Simulation summary

At the PBE+U level, SmBiV₂O₈ [I4̄m2] shows an energy of formation of -2.67 eV/atom.
According to LDA, GeInSb₃S₇ [P3m1] (constrained to the GeBiSb₃S₇ lattice) has a mean electron mass of 0.23 m_e.
According to PET-OMat-S (machine-learned potential), Hf3W3Al2C4 [P3m1] has a lowest optical phonon at the zone centre (negative if imaginary) of 46.55 cm⁻¹.
According to PBE, MgCd₂Sn₃O₆ [P3m1] (constrained to the MgCd₂Zn₃O₆ lattice) has a density of states within about 0.4 eV of the Fermi level of 0.211 states/eV per atom.